r2SCAN with spin-orbit coupling run on NbPt₂Sn₂ (P3m1) finished: r2SCAN average energy separation of spin-split bands at the Fermi level = 96 meV
r2SCAN with spin-orbit coupling run on LaPtGe₃ (I4mm) finished: r2SCAN average energy separation of spin-split bands at the Fermi level = 76 meV
r2SCAN with spin-orbit coupling run on Pd₂Bi₂Sb (R3m) finished: r2SCAN average energy separation of spin-split bands at the Fermi level = 189 meV
r2SCAN with spin-orbit coupling run on BaPtGe₃ (I4mm) finished: r2SCAN average energy separation of spin-split bands at the Fermi level = 118 meV
r2SCAN with spin-orbit coupling run on InTaS2 (P-6m2) finished: r2SCAN average energy separation of spin-split bands at the Fermi level = 110 meV
r2SCAN with spin-orbit coupling run on Pt₂PbBi₃ (Pm) finished: r2SCAN average energy separation of spin-split bands at the Fermi level = 103 meV
r2SCAN with spin-orbit coupling run on PtSbSe (P2₁3) finished: r2SCAN average energy separation of spin-split bands at the Fermi level = 40 meV
r2SCAN with spin-orbit coupling run on Hf₆NiSb₂ (P6̄2m) finished: r2SCAN average energy separation of spin-split bands at the Fermi level = 28 meV